Computed values

At the HSE06 ΔSCF on r²SCAN+rVV10 geometries level, a surface Zr atom (bonded to 6 O, and to O of the adsorbate; 1.2 Å below the adsorbate-free surface's top heavy atom) beside reacted EtCOOH (split into C3H5O2 (on Zr) and H (on O)) on surface-hydroxylated m-ZrO2(-111) (4.5 OH_br/nm²) (surface concentration Γ = 0.75 nm⁻²) (remark: its lab check passed, but had no case like this; other products may be lower; less sure for a transition metal in a compound) shows a Zr 3d5/2 relative binding energy (substrate line set to zero) of 0.35 eV.
According to r²SCAN ΔSCF on r²SCAN+rVV10 geometries, a Zr atom (bonded to 4 Cl, and to 2 N of the surface) of intact adsorbed ZrCl4 on amorphous Si3N4 with 4.3 NH2 and 4.3 NH per nm² (coverage 0.86 per nm²) (remark: not checked against measurements; one small patch, and a learned potential made the glass; the surface is metastable, as it has a lower form; less sure, as electrons probably drifted into a level that the hole pulls down; less sure for a transition metal in a compound) has a Zr 3d5/2 core-level shift with respect to Zr bound to 4 Cl atoms in gaseous ZrCl4 of -3.13 eV and a Zr 3d5/2 core-level shift minus its initial-state part, relative to Zr bonded to 4 Cl in gas-phase ZrCl4 of -1.43 eV.
According to HSE06 ΔSCF on r²SCAN+rVV10 geometries, a Zr atom (bonded to 4 Cl, and to 2 O of the surface) of intact adsorbed ZrCl4 on α-cristobalite SiO2(101) with 4.9 single silanols per nm² (coverage 0.61 per nm²) (remark: not checked against measurements; less sure for a transition metal in a compound) has a Zr 3d5/2 core-level shift with respect to Zr bound to 4 Cl atoms in gaseous ZrCl4 of -1.17 eV.
According to r²SCAN ΔSCF on r²SCAN+rVV10 geometries, a Zr atom (bonded to 4 Br) of gaseous zirconium tetrabromide (ZrBr4) (molecule in isolation) (remark: its lab check passed, but lacked some of these elements; less sure for a transition metal in a compound) has a Zr 3d5/2 core-level shift with respect to Zr bound to 4 Cl atoms in gaseous ZrCl4 of -0.55 eV, an initial-state part of BE(Zr 3d5/2) − BE(3d5/2 of Zr bonded to 4 Cl in ZrCl4 gas) of -0.09 eV and a Zr 3d5/2 core-level shift minus its initial-state part, relative to Zr bonded to 4 Cl in gas-phase ZrCl4 of -0.46 eV.
At the PBEsol ΔSCF on r²SCAN+rVV10 geometries level, a Zr atom (in Cl2Zr; bonded to 2 Cl, and to 4 O of the surface) of the adsorbed product of the step O-H* + O-ZrCl3* → (O)2ZrCl2* + HCl (earlier: ZrCl4 binds at O-H and loses Cl as HCl) on (0001)-oriented α-Al2O3 with its surface hydroxylated to 15.3 bridging OH per nm² (surface concentration Γ = 0.73 nm⁻²) (remark: not checked against measurements; the product may have lower forms; less sure for a transition metal in a compound) shows a Zr 3d5/2 core-level shift with respect to Zr bound to 4 Cl atoms in gaseous ZrCl4 of -3.57 eV.